1. fluorinated (001)-oriented m-HfO₂ slab with 7.6 bridge-bonded F atoms per nm², O atom (bonded to H and C, and to Hf of the surface; donating an H bond to O) of intact adsorbed iPrOH, surface coverage 0.95 nm⁻²: PBEsol ΔSCF on r2SCAN+rVV10 geometries (remark: its lab check passed, but had no case like this; one of several forms of this termination; the surface is metastable, as it has a lower form) O 1s binding energy (referenced to the vacuum level of the adsorbate-free surface, calibrated to one measured line) 538.86 eV, O 1s core-level shift with respect to the substrate line 2.34 eV